Simulation summary

* monoclinic sodium azide, at 3 GPa: rev-vdW-DF2 calculated smallest valence-to-conduction band gap at the same k-point 4.557 eV